{"compound": "Mo((CH3)3CN)2(N(CH3)2)2 adsorbed on Si-terminated Mo3Si(110)", "method": "rev-vdW-DF2", "longest intra-adsorbate C-N bond length [Å]": 1.51}